First-principles data

Q: What does transition-state theory on r²SCAN+rVV10 give for the reaction [C2H5O]* + Hf(OtBu)4 → OtBu* + [C2H5O]Hf(OtBu)3 (Hf(OtBu)4 = tetrakis(tert-butoxo)hafnium) at a full inhibitor layer of ethanol (bound by EtOH + OH* → C2H5O* + H2O; 5.9 per nm²) on a-HfO₂ slab with 6.7 surface OH per nm² (1.19 nm² supercell, gas pressure 10 Pa) (remark: not checked against measurements; from a constrained structure, not a true saddle; one patch of a glass that a learned potential made; the constraint may raise the top; with estimated vibrations)?
A: The decadic logarithm of the reaction probability per incident molecule at 250 °C is -31.2.

Q: What does transition-state theory on rev-vdW-DF2//r²SCAN+rVV10 give for the reaction O-H* + HfCl4 → O-HfCl3* + HCl at a full inhibitor layer of aniline (bound by aniline + OH* → C6H6N* + H2O; 2.7 per nm²) on a-TiO₂ slab with 4.1 surface OH per nm² (1.46 nm² supercell, gas pressure 10 Pa) (remark: not checked against measurements; from a constrained structure, not a true saddle; one patch of a glass that a learned potential made; with estimated vibrations)?
A: The decadic logarithm of the reaction probability per incident molecule at 250 °C is 0.0.

Task: estimate the transition-state theory on optB88-vdW//r²SCAN+rVV10 result for the reaction [C6H13S]* + MoO2Cl2 → Cl* + [C6H13S]MoO2Cl at a full inhibitor layer of hexanethiol (bound by HexSH → C6H13S* + ½ H2; 5.6 per nm²) on pristine (100) surface of TiN (1.78 nm² supercell, gas pressure 10 Pa) (remark: not checked against measurements; from a constrained structure, not a true saddle; the top may be a constrained point on the way into the layer; with estimated vibrations).
Answer: decadic logarithm of the reaction probability per incident molecule at 400 °C -18.3

Task: estimate the transition-state theory on rev-vdW-DF2//r²SCAN+rVV10 result for the reaction [C2H3O2]* + Ru(EtCp)2 → EtCp* + [C2H3O2]Ru(EtCp)* (Ru(EtCp)2 = bis(ethylcyclopentadienyl)ruthenium) at a full inhibitor layer of acetic acid (bound by AcOH + OH* → C2H3O2* + H2O; 5.4 per nm²) on a-Al₂O₃ slab with 7.2 surface OH per nm² (1.11 nm² supercell, gas pressure 10 Pa) (remark: not checked against measurements; from a constrained structure, not a true saddle; one patch of a glass that a learned potential made; the reference layer relaxed to a lower form; the slab has a lower form; with estimated vibrations).
Answer: decadic logarithm of the reaction probability per incident molecule at 250 °C -50.2

Q: What does transition-state theory with Eckart tunneling on ωB97M-V//ωB97X-D3(BJ) give for the gas-phase abstraction Ru(cymene)(chd) + H → Ru(cyclo[C(CH(CH3)2)CHCHC(CH2)CHCH])(chd) + H2 (chd: 1,3-cyclohexadiene, cymene: p-cymene) (remark: not checked against measurements)?
A: The log10 of the ratio of reaction rate to collision rate at 100 °C in the high-pressure limit is -5.9, the log10 of the ratio of reaction rate to collision rate at 200 °C in the high-pressure limit is -5.3, the log10 of the ratio of reaction rate to collision rate at 300 °C in the high-pressure limit is -4.8 and the log10 of the ratio of reaction rate to collision rate at 400 °C in the high-pressure limit is -4.5.

Q: What does transition-state theory on optB88-vdW//r²SCAN+rVV10 give for the reaction [C2H5O]* + MoO2Cl2 → Cl* + [C2H5O]MoO2Cl at a full inhibitor layer of ethanol (bound by EtOH + OH* → C2H5O* + H2O; 4.5 per nm²) on hydroxylated ZrO₂(1̄11) in the monoclinic phase, with 4.5 bridging OH/nm² (1.33 nm² supercell, gas pressure 10 Pa) (remark: not checked against measurements; no saddle was found; the products lie above the transition state; with estimated vibrations)?
A: The decadic logarithm of the reaction probability per incident molecule at 400 °C is -0.1.

Task: estimate the transition-state theory on optB88-vdW//r²SCAN+rVV10 result for the reaction O-H* + MoCl5 → O-MoCl4* + HCl at a full inhibitor layer of tris(dimethylamino)(methyl)silane (bound by SiMe(NMe2)3 + H* → SiC5H15N2* + C2H7N; 1.4 per nm²) on amorphous SiO2 with 4.1 OH per nm² (1.45 nm² cell, gas at 10 Pa) (remark: not checked against measurements; from a constrained structure, not a true saddle; one patch of a glass that a learned potential made; the slab has a lower form; with estimated vibrations).
Answer: decadic logarithm of the reaction probability per incident molecule at 400 °C -2.5

Q: What does transition-state theory with Eckart tunneling on ωB97M-V//ωB97X-D3(BJ) give for the gas-phase reaction Ru(C2H5)Cp(CO) + Si(OH)(NH2)3 → RuH(OSi(NH2)3)(C2H5)Cp(CO) (second reactant: a molecular model of a silanol on nitride; surface modeled: silicon nitride) (remark: not checked against measurements)?
A: The log10 of the ratio of reaction rate to collision rate at 100 °C in the high-pressure limit is -18.7, the log10 of the ratio of reaction rate to collision rate at 200 °C in the high-pressure limit is -16.2, the log10 of the ratio of reaction rate to collision rate at 300 °C in the high-pressure limit is -14.6 and the log10 of the ratio of reaction rate to collision rate at 400 °C in the high-pressure limit is -13.5.

Task: estimate the transition-state theory with Eckart tunneling on ωB97M-V//ωB97X-D3(BJ) result for the gas-phase reaction Al(CH3)3 + Si(OH)(NH2)3 → Al(OSi(NH2)3)(CH3)2 + CH4 (second reactant: a molecular model of a silanol on nitride; surface modeled: silicon nitride) (remark: not checked against measurements; overstated, as the saddle lies below the reactants).
Answer: log10 of the ratio of reaction rate to collision rate at 100 °C in the high-pressure limit -2.0, log10 of the ratio of reaction rate to collision rate at 200 °C in the high-pressure limit -2.9, log10 of the ratio of reaction rate to collision rate at 300 °C in the high-pressure limit -3.5 and log10 of the ratio of reaction rate to collision rate at 400 °C in the high-pressure limit -3.9

Task: estimate the transition-state theory with Eckart tunneling on ωB97M-V//ωB97X-D3(BJ) result for the gas-phase reaction CH3CH2SH + Si(CH3)(OSiH3)3 → CH4 + Si(OSiH3)3(SCH2CH3) (second reactant: a molecular model of a methyl; surface modeled: a low-k organosilicate) (remark: not checked against measurements).
Answer: log10 of the ratio of reaction rate to collision rate at 100 °C in the high-pressure limit -39.1, log10 of the ratio of reaction rate to collision rate at 200 °C in the high-pressure limit -32.4, log10 of the ratio of reaction rate to collision rate at 300 °C in the high-pressure limit -28.0 and log10 of the ratio of reaction rate to collision rate at 400 °C in the high-pressure limit -24.8

Q: What does transition-state theory with Eckart tunneling on ωB97M-V//ωB97X-D3(BJ) give for the gas-phase silylation VOCl3 + Si2H6 → VO(SiH3)Cl2 + SiH3Cl (remark: not checked against measurements)?
A: The log10 of the ratio of reaction rate to collision rate at 100 °C in the high-pressure limit is -24.2, the log10 of the ratio of reaction rate to collision rate at 200 °C in the high-pressure limit is -20.2, the log10 of the ratio of reaction rate to collision rate at 300 °C in the high-pressure limit is -17.6 and the log10 of the ratio of reaction rate to collision rate at 400 °C in the high-pressure limit is -15.8.

Q: What does transition-state theory with Eckart tunneling on ωB97M-V//ωB97X-D3(BJ) give for the gas-phase abstraction VCl4 + H → VCl3 + HCl (remark: not checked against measurements)?
A: The log10 of the ratio of reaction rate to collision rate at 100 °C in the high-pressure limit is -3.8, the log10 of the ratio of reaction rate to collision rate at 200 °C in the high-pressure limit is -3.3, the log10 of the ratio of reaction rate to collision rate at 300 °C in the high-pressure limit is -3.0 and the log10 of the ratio of reaction rate to collision rate at 400 °C in the high-pressure limit is -2.8.

Task: estimate the transition-state theory on rev-vdW-DF2//r²SCAN+rVV10 result for the reaction [I]* + HfCl4 → Cl* + [I]HfCl3 at a full inhibitor layer of iodoethane (bound by EtI → C2H4* + I* + ½ H2; 2.5 per nm²) on clean ruthenium (0001) surface (1.57 nm² supercell, gas pressure 10 Pa) (remark: not checked against measurements; no saddle was found; the products lie above the transition state; with estimated vibrations).
Answer: decadic logarithm of the reaction probability per incident molecule at 250 °C -12.2

Q: What does transition-state theory with Eckart tunneling on ωB97M-V//ωB97X-D3(BJ) give for the gas-phase silylation CoCp2 + SiH4 → Co(SiH3)Cp + CpH (remark: not checked against measurements; part of the path wasn't followed, so the barrier may be higher; needs a change of spin, so may be far slower)?
A: The log10 of the reaction probability per collision (100 °C, doublet path, high-pressure limit) is -23.0, the log10 of the reaction probability per collision (200 °C, doublet path, high-pressure limit) is -18.9, the log10 of the reaction probability per collision (300 °C, doublet path, high-pressure limit) is -16.2 and the log10 of the reaction probability per collision (400 °C, doublet path, high-pressure limit) is -14.3.

Task: estimate the transition-state theory with Eckart tunneling on ωB97M-V//ωB97X-D3(BJ) result for the bimolecular gas-phase exchange SiCl₄ + SiH₂I₂ → SiCl₃I + SiH₂ClI (remark: not checked against measurements).
Answer: log10 of the ratio of reaction rate to collision rate at 100 °C in the high-pressure limit -31.2, log10 of the ratio of reaction rate to collision rate at 200 °C in the high-pressure limit -25.8, log10 of the ratio of reaction rate to collision rate at 300 °C in the high-pressure limit -22.2 and log10 of the ratio of reaction rate to collision rate at 400 °C in the high-pressure limit -19.7

Q: What does transition-state theory with Eckart tunneling on ωB97M-V//ωB97X-D3(BJ) give for the bimolecular gas-phase exchange PtCl₂(CO)₂ + SiH(CH₃)₃ → PtHCl(CO)₂ + SiCl(CH₃)₃ (remark: not checked against measurements; a far lower saddle may exist)?
A: The log10 of the ratio of reaction rate to collision rate at 100 °C in the high-pressure limit is -17.0, the log10 of the ratio of reaction rate to collision rate at 200 °C in the high-pressure limit is -14.6, the log10 of the ratio of reaction rate to collision rate at 300 °C in the high-pressure limit is -13.0 and the log10 of the ratio of reaction rate to collision rate at 400 °C in the high-pressure limit is -11.9.

Task: estimate the transition-state theory with Eckart tunneling on ωB97M-V//ωB97X-D3(BJ) result for the gas-phase reaction HF + SiCl(OSiH3)3 → HCl + SiF(OSiH3)3 (second reactant: a molecular model of a chloride; surface modeled: silica) (remark: not checked against measurements).
Answer: log10 of the ratio of reaction rate to collision rate at 100 °C in the high-pressure limit -20.6, log10 of the ratio of reaction rate to collision rate at 200 °C in the high-pressure limit -17.3, log10 of the ratio of reaction rate to collision rate at 300 °C in the high-pressure limit -15.1 and log10 of the ratio of reaction rate to collision rate at 400 °C in the high-pressure limit -13.6

Task: estimate the transition-state theory on optB88-vdW//r²SCAN+rVV10 result for the reaction HfCpCl3 → Hf(C5H5)Cl2* + Cl* (HfCpCl3 = trichloro(cyclopentadienyl)hafnium) on bare Mo(110) (1.12 nm² cell, gas at 10 Pa) (remark: r2SCAN+rVV10 missed its lab check on sticking probabilities; an upper limit; no saddle was found).
Answer: decadic logarithm of the reaction probability per incident molecule at 250 °C 0.0

Q: What does transition-state theory on HSE06-D3(BJ)//r²SCAN+rVV10 give for the reaction O-H* + MoO2Cl2 → O-MoO2Cl* + HCl at a full inhibitor layer of aniline (bound by aniline + OH* → C6H6N* + H2O; 2.7 per nm²), less one molecule per cell, on amorphous MoO₃, OH coverage 4.1 nm⁻² (native MoOx model) (1.46 nm² supercell, gas pressure 10 Pa) (remark: not checked against measurements; from a constrained structure, not a true saddle; one patch of a glass that a learned potential made; with estimated vibrations)?
A: The decadic logarithm of the reaction probability per incident molecule at 400 °C is -4.1.

Q: What does transition-state theory with Eckart tunneling on ωB97M-V//ωB97X-D3(BJ) give for the gas-phase abstraction RhCl(CO)2 + CH3 → Rh(CO)2 + CH3Cl (remark: not checked against measurements; the pair may be trapped as a complex)?
A: The log10 of the ratio of reaction rate to collision rate at 100 °C in the high-pressure limit is -8.5, the log10 of the ratio of reaction rate to collision rate at 200 °C in the high-pressure limit is -7.6, the log10 of the ratio of reaction rate to collision rate at 300 °C in the high-pressure limit is -7.0 and the log10 of the ratio of reaction rate to collision rate at 400 °C in the high-pressure limit is -6.6.

Q: What does transition-state theory with Eckart tunneling on ωB97M-V//ωB97X-D3(BJ) give for the gas-phase protolysis MoO2F2 + HI → MoO2FI + HF (remark: this method missed its lab check on rates)?
A: The log10 of the ratio of reaction rate to collision rate at 100 °C in the high-pressure limit is -11.4, the log10 of the ratio of reaction rate to collision rate at 200 °C in the high-pressure limit is -9.8, the log10 of the ratio of reaction rate to collision rate at 300 °C in the high-pressure limit is -8.8 and the log10 of the ratio of reaction rate to collision rate at 400 °C in the high-pressure limit is -8.0.

Task: estimate the transition-state theory on r²SCAN+rVV10 result for the reaction N-H* + Hf(OtBu)4 → N-Hf(OtBu)3* + tBuOH (Hf(OtBu)4 = tetrakis(tert-butoxo)hafnium) at a full inhibitor layer of acetic acid (bound by AcOH + NH2* → C2H3O2* + NH3; 4.3 per nm²) on amorphous Si₃N₄ surface with 4.3 NH₂ nm⁻² and 4.3 NH nm⁻² (1.16 nm² supercell, gas pressure 10 Pa) (remark: not checked against measurements; from a constrained structure, not a true saddle; its edge-sharing tetrahedra may be unusually reactive; one patch of a glass that a learned potential made; the slab has a lower form; with estimated vibrations).
Answer: decadic logarithm of the reaction probability per incident molecule at 250 °C -25.8

Q: What does transition-state theory with Eckart tunneling on ωB97M-V//ωB97X-D3(BJ) give for the gas-phase addition MoO2F2 + HCl → MoO(OH)ClF2 (remark: not checked against measurements; part of the path wasn't followed, so the barrier may be higher; may be far slower at low pressure)?
A: The log10 of the ratio of reaction rate to collision rate at 100 °C in the high-pressure limit is -11.7, the log10 of the ratio of reaction rate to collision rate at 200 °C in the high-pressure limit is -10.1, the log10 of the ratio of reaction rate to collision rate at 300 °C in the high-pressure limit is -9.1 and the log10 of the ratio of reaction rate to collision rate at 400 °C in the high-pressure limit is -8.3.

Q: What does transition-state theory with Eckart tunneling on ωB97M-V//ωB97X-D3(BJ) give for the homogeneous gas-phase silylation step AlCl₃ + SiH₂Cl₂ → Al(SiHCl₂)Cl₂ + HCl (remark: not checked against measurements)?
A: The log10 of the ratio of reaction rate to collision rate at 100 °C in the high-pressure limit is -29.1, the log10 of the ratio of reaction rate to collision rate at 200 °C in the high-pressure limit is -24.0, the log10 of the ratio of reaction rate to collision rate at 300 °C in the high-pressure limit is -20.7 and the log10 of the ratio of reaction rate to collision rate at 400 °C in the high-pressure limit is -18.3.

Task: estimate the transition-state theory on optB88-vdW//r²SCAN+rVV10 result for the reaction N-H* + Mo(NtBu)2(NMe2)2 → N-Mo(NtBu)2(NMe2)* + HNMe2 (Mo(NtBu)2(NMe2)2 = bis(tert-butylimido)bis(dimethylamido)molybdenum) on (3 NH₂ + 1 NH₃) per 4 top Al atoms on AlN(0001) (1.00 nm² supercell, gas pressure 10 Pa) (remark: r2SCAN+rVV10 missed its lab check on sticking probabilities; a lower path may exist; the polar slab has an unscreened field).
Answer: decadic logarithm of the reaction probability per incident molecule at 250 °C -11.2

Q: What does transition-state theory with Eckart tunneling on ωB97M-V//ωB97X-D3(BJ) give for the gas-phase protolysis Rh(acac)3 + HI → Rh(acac)2I + Hacac (Hacac: acetylacetone (enol), acac: acetylacetonate) (remark: this method missed its lab check on rates)?
A: The log10 of the ratio of reaction rate to collision rate at 100 °C in the high-pressure limit is -14.5, the log10 of the ratio of reaction rate to collision rate at 200 °C in the high-pressure limit is -12.3, the log10 of the ratio of reaction rate to collision rate at 300 °C in the high-pressure limit is -10.8 and the log10 of the ratio of reaction rate to collision rate at 400 °C in the high-pressure limit is -9.8.

Task: estimate the transition-state theory on rev-vdW-DF2//r²SCAN+rVV10 result for the reaction O-H* + HfCp(NMe2)3 → O-Hf(C5H5)(NMe2)2* + HNMe2 (HfCp(NMe2)3 = (cyclopentadienyl)tris(dimethylamido)hafnium) on amorphous WO₃ surface bearing 4.1 OH groups per square nanometer, a model of the native oxide on W metal (1.46 nm² supercell, gas pressure 10 Pa) (remark: this method missed its lab check on sticking probabilities; an upper limit; no saddle was found; one patch of a glass that a learned potential made).
Answer: decadic logarithm of the reaction probability per incident molecule at 250 °C 0.0

Q: What does transition-state theory with Eckart tunneling on ωB97M-V//ωB97X-D3(BJ) give for IrH(CO)₃ + NH₃ → IrH₂(NH₂)(CO)₃ (gas phase, oxidative addition) (remark: this method missed its lab check on rates; may be far slower at low pressure)?
A: The log10 of the ratio of reaction rate to collision rate at 100 °C in the high-pressure limit is -21.3, the log10 of the ratio of reaction rate to collision rate at 200 °C in the high-pressure limit is -17.8, the log10 of the ratio of reaction rate to collision rate at 300 °C in the high-pressure limit is -15.4 and the log10 of the ratio of reaction rate to collision rate at 400 °C in the high-pressure limit is -13.7.

Task: estimate the transition-state theory on r²SCAN+rVV10 result for the reaction MoCl5 → MoCl4* + Cl* (with one of the surface's O pulled off it and onto the Mo in the product's settled form) on a-Ta₂O₅ slab with 4.7 surface OH per nm² (1.27 nm² supercell, gas pressure 10 Pa) (remark: this method missed its lab check on sticking probabilities; a higher saddle may lie on the way; an upper limit; no saddle was found; one patch of a glass that a learned potential made; other bonds change too; the slab has a lower form).
Answer: decadic logarithm of the reaction probability per incident molecule at 250 °C 0.0

Task: estimate the transition-state theory with Eckart tunneling on ωB97M-V//ωB97X-D3(BJ) result for PtCl₂(CO) + H₂O → PtH(OH)Cl₂(CO) (gas phase, oxidative addition) (remark: this method missed its lab check on rates; may be far slower at low pressure; the pair may be trapped as a complex).
Answer: log10 of the ratio of reaction rate to collision rate at 100 °C in the high-pressure limit -16.8, log10 of the ratio of reaction rate to collision rate at 200 °C in the high-pressure limit -14.1, log10 of the ratio of reaction rate to collision rate at 300 °C in the high-pressure limit -12.4 and log10 of the ratio of reaction rate to collision rate at 400 °C in the high-pressure limit -11.1

Task: estimate the transition-state theory with Eckart tunneling on ωB97M-V//ωB97X-D3(BJ) result for the gas-phase reaction Mo(MeCp)(CO)2(NO) + Si(OH)(NH2)3 → Mo(OSi(NH2)3)(CO)2(NO) + MeCpH (second reactant: a molecular model of a silanol on nitride; surface modeled: silicon nitride; MeCpH: 1-methylcyclopentadiene) (remark: not checked against measurements; another of the model's groups binds in the highest saddle, which may lie too low; part of the path wasn't followed, so the barrier may be higher).
Answer: log10 of the ratio of reaction rate to collision rate at 100 °C in the high-pressure limit -17.6, log10 of the ratio of reaction rate to collision rate at 200 °C in the high-pressure limit -15.6, log10 of the ratio of reaction rate to collision rate at 300 °C in the high-pressure limit -14.3 and log10 of the ratio of reaction rate to collision rate at 400 °C in the high-pressure limit -13.3

Task: estimate the transition-state theory with Eckart tunneling on ωB97M-V//ωB97X-D3(BJ) result for RhCl(PF₃)₂ + H₂O → RhH(OH)Cl(PF₃)₂ (gas phase, oxidative addition) (remark: this method missed its lab check on rates; may be far slower at low pressure).
Answer: log10 of the ratio of reaction rate to collision rate at 100 °C in the high-pressure limit -14.8, log10 of the ratio of reaction rate to collision rate at 200 °C in the high-pressure limit -12.7, log10 of the ratio of reaction rate to collision rate at 300 °C in the high-pressure limit -11.2 and log10 of the ratio of reaction rate to collision rate at 400 °C in the high-pressure limit -10.2